DFT results

r2SCAN meta-GGA gives AlCo6Fe5 (011) (space group Immm, no. 71) (half a plane of Fe termination above Co and Al) a WF of 4.17 eV.
r2SCAN meta-GGA predicts that the (101) surface of Y5Mg4Al (space group P4/mmm) (ending in YMg over YMg and YAl) has a WF of 3.17 eV.
r2SCAN meta-GGA gives PuNi3-type Ir3Y (10-11) (Ir termination above Y) a WF of 3.73 eV.
r2SCAN meta-GGA predicts that AgIrY2C (001) (space group P4/mmm, no. 123) (Y2C termination above IrAg) has a WF of 3.34 eV.
r2SCAN meta-GGA gives Ga3PtNb2 (0001) (space group P63/mmc, no. 194) (half a plane of Ga termination above Nb) a WF of 4.46 eV.
r2SCAN meta-GGA predicts that Cu2BS3 (001) (space group Cc, no. 9) (S termination above 2 S) has a WF of 6.42 eV.
r2SCAN meta-GGA gives AgMg2Sr (001) (space group Cmcm, no. 63) (Mg termination above SrAg) a WF of 3.34 eV.
r2SCAN meta-GGA predicts that Rh3NdSi2 (110) (space group Imma, no. 74) (Rh termination above Nd) has a WF of 3.34 eV.